With r2SCAN on r2SCAN+rVV10 geometries, we obtain for a surface Si atom (bonded to 3 O, and to O of the adsorbate; 1.8 Å below the adsorbate-free surface's top heavy atom) beside reacted HCHO (turned into CH3O2 (with OH from the slab, on Si)) on low-cristobalite SiO2 (101) facet terminated by single silanols at 4.9/nm² (coverage 0.61 per nm²) (remark: other products may be lower) a Bader charge on Si in the ground state of 3.23 e and a q_Bader(Si) with the core hole (hole charge included) of 3.50 e.
With r2SCAN on r2SCAN+rVV10 geometries, we obtain for a surface Si atom (bonded to 3 Si, and to C of the adsorbate; 0.3 Å below the adsorbate-free surface's top heavy atom) beside reacted acetylacetone (enol) (split into C5H7O (on Si) and OH (on Si)) on clean Si(100)-p(2×2) surface with asymmetric dimers (coverage 0.85 per nm²) (remark: other products may be lower) a Bader charge on Si in the ground state of 0.56 e and a q_Bader(Si) with the core hole (hole charge included) of -0.56 e.